First-principles data

TiNbMo2 (space group Imm2), +1.6% uniaxial strain along [100] / SCAN / DOS near EF (about ±0.2 eV): 0.809 states/eV per atom / avg. Fermi velocity vF: 4.333 10⁵ m/s
O3PbZr (space group No. 99) / DFT (PBE) / formation energy per atom: -2.48 eV/atom
Ag2As2Cs3K (space group No. 6) / DFT (PBE) (remark: doubtful) / orientationally averaged electronic relative permittivity εr,∞: 6.844 / isotropically averaged refractive index n(λ → ∞): 2.616
AlO4Ta (space group No. 12) / HSE06@PBE / calculated bandgap: 6.02 eV